First-principles data

## ordered Si1.5Ge0.5C [Pmm2]
TPSS results
DOS within ~0.4 eV of EF: 0.130 states/eV per atom